Computed values

Task: estimate the SevenNet-l3i5 (machine-learned potential) result for orthorhombic Hf3ZrTiN5 (space group Imm2, orthorhombic) (+1.5% biaxial strain in the (001) plane, other dimensions held).
Answer: strain energy 9.540 meV/atom and avg. in-plane stress (+ = tension) 8.658 GPa

Q: What does GGA-PBE give for tetragonal SnCSi6 (space group P-42m, tetragonal) (+1.5% uniaxial strain along [001])?
A: The strain energy is 1.413 meV/atom and the uniaxial stress σ (positive in tension) is 1.608 GPa.